First-principles data

| compound | symmetry | case | theory | remark | result |
|---|---|---|---|---|---|
| BiOsBa<sub>2</sub>O<sub>6</sub> | R-3 | sulfur-on-oxygen substitution (S<sub>O</sub>), 1 out of 18 | r²SCAN+D3(BJ) | not the ground state | net spin moment of the cell 9 μB; largest spin moment on one atom 1.589 μB |
| TaGeTe<sub>4</sub> | Cmc2<sub>1</sub> | - | DFT (LDA) | doubtful: it includes the strain energy of another functional's geometry | formation energy -0.18 eV/atom |